Cu5Ag5Sn2 (No. 47) by SevenNet-0 (machine-learned potential) (remark: without LO-TO splitting) => ω_max(Γ) 179 cm⁻¹
Co2NiIn (No. 123) by HSE06 => calculated energy gap 0.0 eV
1T-TiTe2 (No. 164), under biaxial strain of -3% in the (11-20) plane, other dimensions fixed by rVV10 => density of states within about 0.2 eV of the Fermi energy 0.508 states/eV per atom, average Fermi velocity 4.043 10⁵ m/s, strain-induced change in total energy 15.18 meV/atom, mean in-plane normal stress in the tension-positive convention -3.008 GPa
Ag2TeBr6 (No. 148), R3 ordering, 33% unlike pairs by rev-vdW-DF2 => atomic volume 27 Å³/atom
SeBr3 (No. 8) by HSE06+D3 => calculated energy gap 2.3 eV
BaSrSc2F10 (No. 5) by EV93 (remark: doubtful) => electron effective mass 6.19 m_e
RhNi3Al4 (P4/mmm) by HSE06 => formation energy from the elements -0.9 eV per atom
TiCoPtAl (No. 51), [010] axis strained uniaxially by -0.75% by EAM (force field) => atomic volume 15 Å³/atom
La2FeNiO6 (No. 148) by PET-OMat-S (machine-learned potential) => G_VRH 66.67 GPa, Young's modulus (Voigt–Reuss–Hill average) 173.7 GPa, stiffness matrix element C11 240.2 GPa, stiffness matrix element C12 113.2 GPa, stiffness matrix element C13 91.79 GPa, stiffness matrix element C33 247.1 GPa
C5H4Br2OS2 (No. 15) by r2SCAN+D3(BJ) => electron effective mass 2.14 m_e
LiGaSe2 (No. 115) by GGA-PBEsol => electron effective mass 0.16 m_e
Hf2Pd2SiGe3 (Amm2) by r²SCAN => formation energy from the elements -0.4 eV per atom
MgHg2SSe2 (No. 36) by PET-MAD-S 1.6 (machine-learned potential) => atomic volume 27 Å³/atom
Ce2Cu2O2TeS (No. 74) by SOGGA => formation energy from the elements -1.8 eV per atom
Ba4PbSeI2 (P2/m), -4.5% biaxial strain in the (001) plane, other dimensions held by WC => calculated energy gap 0.0 eV
Y2FeAu (No. 123), biaxial ε∥ = -1.5%, (001) plane by GGA-PBEsol => mean in-plane normal stress in the tension-positive convention -0.073 GPa